compound	symmetry	system	functional	remark	result
Ga2Al5PAs6	Cm	neutral point defect V_Al (site 4 of 5), 28-atom supercell, elemental reference states	PBEsol	-	formation energy 4.07 eV
Ga4P3Sb	P1	point defect Sn_Sb, 1-in-4 replacement	PBEsol	-	substitution energy 0.65 eV
PbCd3S4	Cm	-	r2SCAN+SOC	-	hole mass (harmonic mean over directions) 0.946 m_e
Sr4TiCoO8	Cmmm	neutral Sr vacancy (site 2 of 2), 28-atom cell, from the pure elements	SOGGA	doubtful: it includes the strain energy of another functional's geometry	formation energy 7.71 eV
Cs2SnHgBr6 (10-10) surface	R-3	d_slab = 9.2 Å	HSE06	doubtful: the cells may differ in a second way, such as a distortion that only some of them made, so their differences needn't come from the stated change	surface energy 0.01 J/m2
Mg4Ag5Sn	P4/mmm	(110) surface, 9.6 Å film	HSE06	-	calculated band gap 0.00 eV
CoCrO4 (110) surface	Cmcm	d_slab = 13.4 Å	HSE06	-	calculated band gap 2.34 eV
ScPt12Sn3	P4/mmm	neutral point defect H_i, supercell of 32 atoms	rMS-RPBEl	-	density of states within about 0.4 eV of the Fermi level 0.358 states/eV per atom
Mg3Cd2HgTe6	Cm	neutral point defect Hg_Te (site 5 of 6), supercell of 36 atoms	HSE06	-	calculated widest gap near the Fermi level 1.535 eV; calculated gap between filled and empty levels 1.535 eV
Mn2Ga2Sn	P-3m1	-	MACE-MPA-0 (machine-learned potential)	-	volume 17.3 Å³/atom
Ga5Al3As6Sb2	Pm	neutral point defect Al_Sb (next to 1 Al and 3 Ga), supercell of 32 atoms	HSE06	-	calculated widest gap near the Fermi level 0.514 eV; calculated gap between filled and empty levels 0.000 eV
CaAlSiN3	P21	neutral O interstitial, 36-atom cell	HSE06	-	largest shift of a host atom 0.555 Å